compound & symmetry & case & functional & remark & result \\
\hline
HgN$_{2}$ (010) & C2/m & 8.7 Å thick film & DFT-LDA & - & electron affinity 3.53 eV \\
Ti$_{3}$ZnCN & P$\bar{3}$m1 & neutral N vacancy, supercell size: 48 atoms, reference: pure elements & hybrid DFT (HSE06) & doubtful: it includes the strain energy of another functional's geometry & energy of formation 3.96 eV \\
MgBeZn$_{2}$O$_{4}$ & I$\bar{4}$2m & neutral Be antisite on the Zn site, 40-atom simulation cell & DD-r²SCANH & - & calculated max. energy gap near E$_{F}$ 5.257 eV; calculated electronic gap between occupied and empty levels 5.257 eV \\
AgCuS$_{6}$ & C2/m & two-dimensional structure, 1L & PET-OMAD-S (machine-learned potential) & doubtful: it includes the strain energy of another functional's geometry & formation energy from the elements 0.01 eV/atom \\
HfZrTiPdNi$_{3}$As$_{4}$ & P1 & neutral As vacancy (7-fold site), 33-atom simulation cell & DFT (r2SCAN) & - & average outward movement of the atoms coordinating the defect site -0.038 Å; greatest distance moved by any host atom 0.142 Å \\
LaSeO$_{3}$F & P$\bar{1}$ & - & DFT (r2SCAN) & - & cell volume per atom 19.5 Å3/atom \\
HfSe (100) & I4$_{1}$md & 5.3 Å thick film & hybrid DFT (HSE06) & - & electron work function 4.19 eV \\
La$_{2}$Ni$_{3}$Pd$_{2}$Au$_{2}$ & Fmm2 & - & MACE-MPA-0 (machine-learned potential) & - & formation energy from the elements -0.53 eV/atom \\
KZn₄P₃ & R3̄m & - & hybrid DFT (HSE06) & - & calculated minimum vertical band gap 1.353 eV \\
PtZn$_{7}$ & Fm$\bar{3}$m & - & optB88-vdW & - & formation energy from the elements -0.13 eV/atom \\
Hf$_{2}$AlN MAX phase & - & - & PET-OMat-S (machine-learned potential) & - & formation energy from the elements -1.11 eV/atom \\
CaH2PbO2Br2 & Cm & (010) surface, 7.8 Å film & DFT (r2SCAN) & - & surface energy σ 0.38 J/m² \\
Sn$_{2}$GeS$_{2}$Se$_{4}$ & - & two-dimensional structure & DFT (PBEsol) & - & valence band maximum below the vacuum level 5.87 eV \\
Ca$_{3}$Ir$_{2}$Ga & R$\bar{3}$c & Ge-on-Ga substitution, 1 of 4 replaced & MS1 & - & average DOS within approximately ±0.4 eV of the Fermi level 0.509 states/eV per atom \\
CaRuGa$_{2}$ & R$\bar{3}$m & Co-on-Ru substitution, 1 of 8 replaced & DFT (r2SCAN) & - & lattice parameter a 4.185 Å; unit cell dimension c 15.76 Å; average distance from the dopant site to its 6 nearest neighbors 2.433 Å; ΔV$_{atom}$/V$_{atom}$ -0.730 % \\
Ca$_{2}$Cu$_{7}$Al$_{3}$ & P2/m & Si-on-Al substitution (next to 2 Al and 6 Cu), 1 of 6 replaced & DFT (r2SCAN) & - & ΔE$_{sub}$ -0.06 eV \\
ZnCrNiO4 & Imma & F substituting for O (next to 1 Cr, 2 Ni and 1 Zn), 1 in 16 & DFT (r2SCAN) & - & ΔE$_{sub}$ -1.32 eV \\
PoGa$_{2}$Se$_{4}$ (100) & I4/m & 7.5 Å thick film & DFT (r2SCAN) & - & valence band maximum below the vacuum level 5.83 eV \\
cubic perovskite TlMnCl$_{3}$ & Pm$\bar{3}$m & neutral Tl vacancy, supercell size: 30 atoms, reference: pure elements & DFT (r2SCAN) & - & energy of formation 2.77 eV \\
SnGeSe$_{4}$ & P1 & - & DFT (r2SCAN) & - & lattice parameter a 6.555 Å; b lattice parameter 6.556 Å; unit cell dimension c 8.604 Å \\
AuAgSb & F$\bar{4}$3m & neutral C interstitial, 24-atom simulation cell & hybrid DFT (HSE06) & - & average DOS within approximately ±0.4 eV of the Fermi level 0.308 states/eV per atom \\
Zr2Pt2Ga & C2/c & (100) surface, 8.8 Å film & HSEsol & doubtful: it includes the strain energy of another functional's geometry & surface energy σ 2.15 J/m² \\
tetragonal Ru$_2$CeP$_2$ & No. 139 & (100) facet, d$_{slab}$ = 6.0 Å & r²SCAN+SOC & doubtful: the cell's symmetry or starting geometry may have kept it from a lower structure & electron work function 4.11 eV \\
In$_{7}$NP$_{3}$As$_{3}$ & Imm2 & Si-on-In substitution (site 7 of 7), 1 of 14 replaced & MACE-MPA-0 (machine-learned potential) & - & ΔE$_{sub}$ 0.38 eV \\
Ti3CN2 & Cmcm & (010) surface, 12.7 Å film & HISS & doubtful: it includes the strain energy of another functional's geometry & surface energy σ 1.76 J/m² \\
GaAlBAs$_{3}$ & Pm & Se-on-As substitution (site 6 of 6), 1 of 24 replaced & PET-OMat-S (machine-learned potential) & - & ΔE$_{sub}$ 0.37 eV \\
La4BiTe7 & P-4m2 & - & HISS & doubtful & average DOS within approximately ±0.4 eV of the Fermi level 0.146 states/eV per atom \\
ZnIn$_{2}$SnO$_{6}$ & R3 & Bi-on-Sn substitution, 1 of 7 replaced & hybrid DFT (HSE06) & doubtful: it includes the strain energy of another functional's geometry & ΔE$_{sub}$ 3.19 eV \\
Cd$_{3}$Hg$_{2}$S$_{4}$Te (100) & Imm2 & 8.5 Å thick film & vdW-DF2 & - & calculated minimum vertical band gap 0.625 eV \\
In5AlAsSb5 & Cm & neutral In-on-Sb antisite (site 4 of 5), 36-atom cell, from the pure elements & DFT (r2SCAN) & doubtful & energy of formation 1.68 eV \\
PdSnS (001) & P2$_{1}$3 & 6.1 Å thick film & DFT (r2SCAN) & - & electron affinity 4.50 eV \\
LaCo$_{2}$ (11$\bar{2}$0) & P6/mmm & 5.8 Å thick film & hybrid DFT (HSE06) & doubtful: the cells may be in different spin or electronic states, so their differences needn't come from the stated change & average DOS within approximately ±0.2 eV of the Fermi level 0.264 states/eV per atom; spin polarisation of the electronic states near the Fermi level -1.43 %; largest on-site spin moment 1.974 Bohr magnetons \\